DFT results

Task: estimate the ωB97X-D3(BJ) result for gaseous Mo(NH2NH)(OH)Cl3.
Answer: dipole moment μ 6.84 D

Task: estimate the rev-vdW-DF2 result for gaseous Fe(C14H8F6) (C14H8F6 has SMILES FC1(F)C(F)(F)C(F)([c-]2cccc2)C1(F)[c-]1cccc1) (from the crystalline phase in P21/c with Z$_{prim}$ = 4).
Answer: dipole moment μ 4.74 D, harmonic wavenumber of the lowest-frequency vibrational mode 49 cm-1 and mean bond length ⟨d(Fe–C)⟩ 2.027 Å

Task: estimate the ωB97X-D3(BJ) result for gaseous GaI3.
Answer: dipole moment μ 0.01 D

Q: What does ωB97X-D3(BJ) give for gaseous Hf(CH3N(CH3)NH)F3?
A: The dipole moment μ is 5.14 D.

Task: estimate the ωB97X-D3(BJ) result for gaseous Ni(CH3CH(CH3)O)(acac) (acac: acetylacetonate).
Answer: dipole moment μ 3.74 D

Task: estimate the ωB97X-D3(BJ) result for gaseous Pt(MeCp)(CH3)2(PH2).
Answer: dipole moment μ 2.43 D

Task: estimate the ωB97X-D3(BJ) result for gaseous Sc(PH2)Cl2.
Answer: dipole moment μ 0.61 D

Task: estimate the ωB97X-V result for gaseous Re(C2H5)Cl4.
Answer: dipole moment μ 3.40 D

Task: estimate the ωB97X-D3(BJ) result for gaseous NbH2(CH3O)Cp2.
Answer: dipole moment μ 2.58 D

Q: What does ωB97M-V without VV10//ωB97X-D3(BJ) give for gaseous VH(vinyl)3 (name: hydridotrivinylvanadium)?
A: The μ is 2.07 D.

Task: estimate the rev-vdW-DF2 result for gaseous Fe2(C2H4OSe2)(CO)6 (C2H4OSe2 has SMILES [Se-]COC[Se-]) (from the crystal with space group P21, 2 formula units per primitive cell, an ordered model of a disordered crystal).
Answer: dipole moment μ 4.38 D, harmonic wavenumber of the lowest-frequency vibrational mode 25 cm-1, mean bond length ⟨d(Fe–C)⟩ 1.769 Å, mean bond length ⟨d(Fe–Se)⟩ 2.384 Å and mean Fe–Fe distance across the bridging ligands 2.558 Å

Task: estimate the ωB97X-D3(BJ) result for gaseous Ti(GeH2I)I3 (remark: a species has a lower, rearranged form).
Answer: dipole moment μ 1.73 D

Q: What does rev-vdW-DF2 give for gaseous Ce(C13H32N3Si2)(hmds)2 (C13H32N3Si2 has SMILES CC(C)N=C([N-]C(C)C)N([Si](C)(C)C)[Si](C)(C)C) (from the crystal with space group P21/c, 4 formula units per primitive cell)?
A: The dipole moment μ is 3.48 D and the mean bond length ⟨d(Ce–N)⟩ is 2.430 Å.

Q: What does ωB97X-D3(BJ) give for gaseous Rh(CH2CHCH2)Cl2(CO)2?
A: The dipole moment μ is 1.67 D.

Task: estimate the ωB97X-D3(BJ) result for gaseous Ti(OH)3Cl.
Answer: dipole moment μ 3.62 D

Q: What does rev-vdW-DF2 give for gaseous Zn4(C5H9O)4(Et)4 (C5H9O has SMILES [O-]CC1CCC1) (from the crystalline phase in I41/a with Z$_{prim}$ = 2)?
A: The dipole moment μ is 0.39 D, the harmonic wavenumber of the lowest-frequency vibrational mode is 22 cm-1, the mean bond length ⟨d(Zn–C)⟩ is 1.962 Å and the mean bond length ⟨d(Zn–O)⟩ is 2.094 Å.